Simulation summary

When gaseous [B(SiMe3)3]2 is calculated with PBE0-D3(BJ) (remark: a species has a lower, rearranged form), the shortest B-Si distance (centre to ligand) is 2.010 Å, the longest B-Si distance (centre to ligand) is 2.025 Å, the intrinsic atomic orbital charge on the central B is -0.65 e, the Bader charge on the central B is -1.72 e and the distance between the two central atoms is 4.518 Å. When B bound to the Si vacancy in TiSi (titanium monosilicide) (Pnma) (2 Si and 7 Ti around the boron atom) is calculated with r2SCAN meta-GGA, the shortest B-Si distance is 2.20 Å, the shortest B-Ti distance is 2.50 Å and the distance of B from the nearest ideal Si site (a vacated one) is 0.11 Å. We ran r2SCAN meta-GGA on B substituting for Si at the (101) twin boundary in C54 TiSi2 (1.24 solute atoms per nm², with a the shortest axis and c the longest) and found that its shortest B-Si distance is 2.32 Å, its shortest B-Ti distance is 2.40 Å, its Bader charge of the B solute is -0.98 e and its expansion normal to the boundary, relative to the clean one is -0.08 Å.